crystal  space group  functional  average volume per atom [Å³/atom]
LaRh₂Ge₂  I4/mmm  MACE-MPA-0 (machine-learned potential)  19.0